In experiments on Pd2ZrAl (Fm-3m), the band gap is 0 eV (Heusler, a metal, no gap). With RPBE, we obtain for Heusler Pd2ZrAl in Fm-3m, #225 (compare: structure) a bandgap computed using the RPBE functional of 0.00 eV.
Calculations on the (101) facet of Al5Ge in Cmmm, #65 with r²SCAN yield a specific surface energy of 0.86 J/m^2.
Calculations on Sr5Ga6O14 in P21/c with r2SCAN+rVV10 yield a shear elastic modulus of 39 GPa and a modulus of elasticity in tension of 105 GPa.
Calculations on CaCrO3 in Pnma, #62 with r2SCAN+U+rVV10 yield a density of 4.47 g cm⁻³ and an energy relative to competing phases of 30 meV/atom.
Calculations on Cu2HgSnTe4 in I-42m with r2SCAN+rVV10 yield a volume per atom of 29.8 Å³ per atom.
With r²SCAN, we obtain for distorted infinite-layer CaFeO2 a shear elastic modulus of 44 GPa and a modulus of elasticity in tension of 115 GPa.
Calculations on Ba16Zn8OsW7O48 in Fm-3m, #225 with r²SCAN yield an incompressibility of 142 GPa.
Calculations on Ga9As8N in P1, #1 with HSE06 yield a formation energy of -0.37 eV per atom.
Calculations on Sc7SbSe5 in Cmcm, #63 with r2SCAN+rVV10 yield an incompressibility of 87 GPa.
With r²SCAN, we obtain for Pd2InO4 in I41/a, #88 an incompressibility of 165 GPa.
With r²SCAN, we obtain for interstitial N in Ta6S in P-1 an interstitial nitrogen binding energy of 2.61 eV, a volume change on inserting one N atom of 2.8 Å³ and a ΔM_tot of the cell on adding one N atom of 0.00 Bohr magnetons.
Calculations on SrSnTeO6 in P312, #149 with HSE06 yield a formation energy of -1.81 eV per atom.
With r²SCAN, we obtain for the (102) surface of In3AlAs4 in I-42m a specific surface energy of 0.64 J/m^2.
Calculations on thallous nitrate-III with derived from a search for surface states (r2SCAN) (remark: may differ on a face or cut of like energy) yield a surface band gap as a percentage of the bulk gap at the semi-local level of 98 %.
With r²SCAN, we obtain for KRh2Sn in P63/mmc a volume per atom of 27.0 Å³ per atom.
Calculations on Zn2SiO5 in Imm2, #44 with DD-RSH-CAM with spin-orbit coupling yield a calculated VBM–CBM gap of 7.25 eV.
With r2SCAN+rVV10, we obtain for BaSrPrNbO6 in P-1, #2 a shear elastic modulus of 60 GPa and a modulus of elasticity in tension of 157 GPa.
Calculations on Li4Pd3Ga in Immm, #71 with r²SCAN yield a volume per atom of 13.8 Å³ per atom.
With r²SCAN, we obtain for Ti3C in Immm, #71 an elongation of the equilibrium crystal habit of 1.07, a flatness of the crystal's equilibrium form of 1.1, a proportion of the equilibrium particle surface occupied by the dominant facet type of 29 %, a Wulff-shape surface energy Σγ_hkl A_hkl/ΣA_hkl of 2.059 J/m^2, an E_form (5 nm NP) of -0.238 eV per atom and a sphericity of the equilibrium crystal shape of 0.91.
With HSE06, we obtain for CrGeO4 in I41md, #109 a calculated direct band gap of 1.11 eV.
Calculations on a neutral tellurium monovacancy (VTe) in Mg2HgTe3 in Cc, #9 with r2SCAN+rVV10 yield a change in total supercell magnetisation on introducing a vacancy of 0.00 Bohr magnetons.
With r²SCAN, we obtain for the (112) facet of WMn2B4 in Immm, #71 a specific surface energy of 1.89 J/m^2.
With r²SCAN, we obtain for CoAs2O6 in P-31m a formation energy of -1.31 eV per atom.
Calculations on 1T-niobium(IV) telluride with r2SCAN+D4 yield an E_exf of 19.3 meV Å⁻² and an exfoliation energy excluding the vdW contribution of 6.33 meV Å⁻².
With r²SCAN, we obtain for the (301) surface of Cs3Au2 in Pnma a workfunction of 1.74 eV.
Calculations on CdSbI in Cmcm, #63 with rev-vdW-DF2 yield a calculated VBM–CBM gap of 0.00 eV.
With r2SCAN+rVV10, we obtain for ZrNb2Te6 in C2/m a site magnetic moment (max.) of 0.39 Bohr magnetons, a net magnetization of 0.00 T, a magnitude of the spin polarisation of the Fermi-level density of states of 0.00 % and an energy gain of the FM state over the most stable alternative spin configuration of -12 meV per magnetic atom.
With r2SCAN+rVV10, we obtain for Cd3Al2Se6 in R3, #146 a density of 4.81 g cm⁻³, an energy relative to competing phases of 45 meV/atom and a crystal binding energy relative to isolated atoms of 3.34 eV per atom.
Calculations on the (331) facet of Rb3NbTe2Se2 in Fmm2, #42 with r2SCAN+rVV10 yield a specific surface energy of 0.28 J/m^2.
With r²SCAN, we obtain for the (010) facet of Ag2CdGeTe3Se in Cm, #8 a H2 adsorption energy ΔE_ads in the molecular state from r2SCAN of -0.07 eV.
With PBEsol, we obtain for SrNi2Cd in Pmma, #51 a density of 6.94 g cm⁻³, an energy relative to competing phases of 20 meV/atom and a DOS(E_F) of 0.72 per eV per atom.
Calculations on CuHg2BS4 in I-4, #82 with r²SCAN yield an incompressibility of 81 GPa.